First-principles data

a-InGaZnO4 at a low density of 4.75 g/cm³, Zn atom (neighbours O at 1.86, 1.88 and 1.91 Å; nearest metal Ga at 3.06 Å; 4.62 Å from the defect) at an O vacancy (charge +1; the missing O was bonded to 1 Ga and 2 Zn; nearest metals Ga at 1.8 Å, Zn at 2.6 Å, Zn at 2.8 Å, In at 3.0 Å and Ga at 3.7 Å) | HSE06 on r2SCAN geometries (remark: a learned potential made the glass; this form is never the stable one in HSE06) | net s spin on the atom (in its PAW sphere) 0.004 electrons | net p spin on the atom (in its PAW sphere) 0.003 electrons | net d spin on the atom (in its PAW sphere) 0.001 electrons